Simulation summary

formula, space group, case, method, energy of formation [eV per atom], experimental value
tetragonal Ir4LaB4, P4_2/n, -, DFT (r2SCAN), -0.6, -
cubic TiBeF6, Fm-3m, nonmagnetic calculation, PBE0, -3.4, -
tetragonal As2O5, -, -, DFT (r2SCAN), -1.2, As2O5 (P212121): formation enthalpy = -221.1 kcal/mol (298 K)
tetragonal SnZn12Mg3Te16, I-4m2, -, HSEsol, -0.6, -
tetragonal V7NbSr16O32, P4/mmm, -, r2SCAN+U, -3.0, -
monoclinic double perovskite NbScSr2O6, -, -, DFT (r2SCAN), -3.4, -
triclinic MoLuO4, P-1, nonmagnetic calculation, r2SCAN+rVV10, -2.9, -
tetragonal Pd5TiSi, P4/mmm, -, DFT-PBEsol, -0.7, -
hexagonal RbGe3NbO9, P-6c2, -, hybrid DFT (HSE06), -2.1, -
rhombohedral HfCaN2, R-3m, -, r2SCANh, -1.8, -
ZrCuSiAs, P4/nmm, -, r2SCAN+rVV10, -0.7, -
Er2GeS, I41/amd, -, DFT (r2SCAN), -1.7, -
ZnAl2S4, I-4, -, DFT (r2SCAN), -1.2, -
GeTe2, P-3m1, -, vdW-DF-cx, 0.0, -
trigonal CrYTeO6, P-31c, -, r2SCAN+U, -2.4, -
Ti2Ge3Si, Pmma, -, DFT (r2SCAN), -0.4, -
wurtzite HgS, P6_3mc, -, r2SCAN+rVV10, -0.2, HgS (phase not stated): formation enthalpy = -58.2 kJ/mol (298 K)
cubic Tb2Pb2O7, Fd-3m, -, DFT (r2SCAN), -2.3, -
V3Si2O8, P21/c, -, r2SCAN+rVV10, -2.8, -
orthorhombic Sn16Ti7SiO32, I222, -, r2SCANh, -2.2, -
hexagonal Ga2Sr, P6/mmm, -, DFT (r2SCAN), -0.6, -
orthorhombic Nb2BaO6, Pbam, -, DFT (r2SCAN), -3.1, -
rhombohedral In4CdP4Se, R3m, -, DFT (r2SCAN), -0.4, -
V3O5, P2/c, -, r2SCAN+U, -2.5, "formation enthalpy = -1933 kJ/mol, or -2.5043 eV/atom (298 K)"